ordered In0.25Al0.75As [P-43m], Ge on the Al site (Ge_Al), alloy with ordered site occupancies by DD-RSH-CAM (remark: this method missed its lab check) → most positive stable charge state 1 e, lower end of the stable charge-state range -1 e
ordered GeSe0.75S0.25 [P-1], Y on the Ge site (Y_Ge), ordered alloy, Wyckoff position 2i with 1 S and 2 Se neighbors at an average distance of 2.53 Å by DD-RSH-CAM (remark: a further charge may be stable; this method missed its lab check) → most positive stable charge state 1 e, lower end of the stable charge-state range 0.00 e
monoclinic ZrO2 [P21/c], Y on Zr's site by DD-RSH-CAM (remark: this method missed its lab check) → most positive stable charge state 1 e, lower end of the stable charge-state range -1 e
Si2CN4 [Aea2], interstitial Cu by r2SCAN with HSE06 band edges (remark: a lower state may be missing; a further charge may be stable) → most positive stable charge state 2 e
ordered In0.25Al0.75P [P-43m], interstitial C atom (C_i), alloy with ordered site occupancies by hybrid DFT (HSE06) (remark: a lower state may be missing; a charge may not be stable; this method missed its lab check) → most positive stable charge state 2 e, lower end of the stable charge-state range -2 e
cubic BAs [F-43m], interstitial Mn by hybrid DFT (HSE06) (remark: a lower state may be missing; a charge may not be stable; this method missed its lab check) → most positive stable charge state 2 e, lower end of the stable charge-state range -1 e
zirconium silicate [I4_1/amd], Li on the Si site (Li_Si) by DD-RSH-CAM (remark: the carriers may be the host's own; a charge may not be stable) → most positive stable charge state 3 e
3R-MoS2 [R3m], Ir on Mo's site by hybrid DFT (HSE06) → most positive stable charge state 1 e
rutile GeO2 [P42/mnm], Er-for-Ge substitution by hybrid DFT (HSE06) (remark: a further charge may be stable; not checked against measurements) → most positive stable charge state 0.00 e, lower end of the stable charge-state range -1 e
Ta3N5 [Cmcm], Bi on Ta's site, on the 4c site with 6 N neighbours at a mean 2.08 Å by r2SCAN with HSE06 band edges (remark: a further charge may be stable) → most positive stable charge state 4 e, lower end of the stable charge-state range -2 e
C-type Dy$_{2}$O$_{3}$, Pb-for-Dy substitution, Wyckoff 8a site, 6-fold coordinated by O, mean neighbour distance 2.28 Å by r2SCAN with HSE06 band edges (remark: this method missed its lab check) → most positive stable charge state 1 e
YAl3N4 [Cm], vanadium on the Al site, atomically ordered alloy, substitution at the 2a Wyckoff site, 4 neighbouring N atoms, average site–N distance 1.95 Å by r2SCAN with HSE06 band edges (remark: this method missed its lab check) → most positive stable charge state 2 e
rhombohedral barium titanate, Rh on the Ba site (Rh_Ba) by DD-RSH-CAM (remark: a further charge may be stable) → most positive stable charge state 3 e, lower end of the stable charge-state range -1 e
ordered AlSb0.75As0.25 [P-43m], Se on the Sb site (Se_Sb), alloy with ordered site occupancies by DD-RSH-CAM (remark: this method missed its lab check) → most positive stable charge state 1 e, lower end of the stable charge-state range 0.00 e
rhombohedral Bi2Te3 [R-3m], N on Te's site, on the 6c site with 3 Bi + 2 Te neighbours at a mean 3.36 Å by r2SCAN+rVV10 with HSE06 band edges (remark: this method missed its lab check) → most positive stable charge state 0.00 e, lower end of the stable charge-state range -1 e
ferroelectric lithium tantalate, Rh on the Li site (Rh_Li) by DD-RSH-CAM (remark: a further charge may be stable) → most positive stable charge state 5 e, lower end of the stable charge-state range -2 e
ordered GeSe0.25S0.75 [P-1], interstitial Al atom (Al_i), alloy with ordered site occupancies by hybrid DFT (HSE06) (remark: a further charge may be stable; a lower state may be missing; this method missed its lab check) → most positive stable charge state 3 e, lower end of the stable charge-state range 0.00 e
ordered AlSb0.5As0.5 [P-4m2], K on the Al site (K_Al), alloy with ordered site occupancies by DD-RSH-CAM (remark: a further charge may be stable) → most positive stable charge state 1 e, lower end of the stable charge-state range -2 e
lead zirconate [Pbam], S on the O site (S_O), 4f site with 2 Zr neighbours at a mean 2.05 Å by r2SCAN with HSE06 band edges (remark: a lower state may be missing; a further charge may be stable) → most positive stable charge state 6 e
BiSbTe3 [P2/m], Co on Bi's site, an ordered alloy by DD-RSH-CAM (remark: a further charge may be stable; this method missed its lab check) → most positive stable charge state 0.00 e, lower end of the stable charge-state range -1 e
MgZn7Se8 [F-43m], Sb on Zn's site, an ordered alloy, on the 4b site with 4 Se neighbours at a mean 2.47 Å by DD-RSH-CAM → most positive stable charge state 3 e, lower end of the stable charge-state range -1 e
rhombohedral bismuth selenide [R-3m], interstitial Zn atom (Zn_i) by hybrid DFT (HSE06) (remark: a further charge may be stable; a lower state may be missing; this method missed its lab check) → most positive stable charge state 2 e, lower end of the stable charge-state range 0.00 e
ordered Mg0.5Zn0.5O [Pmc2_1], Au on the Mg site (Au_Mg), alloy with ordered site occupancies by DD-RSH-CAM (remark: a further charge may be stable; this method missed its lab check) → most positive stable charge state 3 e, lower end of the stable charge-state range -1 e
alpha-aluminum fluoride [R-3c], Nb on the Al site (Nb_Al) by hybrid DFT (HSE06) → most positive stable charge state 2 e, lower end of the stable charge-state range -1 e
orthorhombic YF3 [Pnma], interstitial P by DD-RSH-CAM (remark: a lower state may be missing; a further charge may be stable; this method missed its lab check) → most positive stable charge state 5 e
stibnite (antimony trisulfide), Pb on the Sb site (Pb_Sb), 4c site, 6-fold coordinated by sulfur, average site–S distance 2.84 Å by DD-RSH-CAM (remark: this method missed its lab check) → most positive stable charge state 1 e, lower end of the stable charge-state range -1 e
hexagonal indium nitride, Ba on the In site (Ba_In) by hybrid DFT (HSE06) (remark: a charge may not be stable; a further charge may be stable; this method missed its lab check) → most positive stable charge state 0.00 e, lower end of the stable charge-state range -1 e
Mg3CdTe4 [P-43m], interstitial Pd, an ordered alloy by hybrid DFT (HSE06) (remark: a lower state may be missing; this method missed its lab check) → most positive stable charge state 1 e, lower end of the stable charge-state range 0.00 e
ordered Ga0.75Al0.25P [P-43m], O on the P site (O_P), alloy with ordered site occupancies by DD-RSH-CAM (remark: this method missed its lab check) → most positive stable charge state 1 e, lower end of the stable charge-state range -1 e
rhombohedral yttrium oxyfluoride, Er on the Y site (Er_Y) by DD-RSH-CAM (remark: the carriers may be the host's own; a further charge may be stable) → most positive stable charge state 0.00 e
zinc-blende gallium antimonide, Br on the Sb site (Br_Sb) by DD-RSH-CAM (remark: a further charge may be stable) → most positive stable charge state 2 e, lower end of the stable charge-state range 0.00 e
galena (lead sulfide) [Fm-3m], Si on the S site (Si_S) by DD-RSH-CAM (remark: a further charge may be stable; this method missed its lab check) → most positive stable charge state 0.00 e, lower end of the stable charge-state range -2 e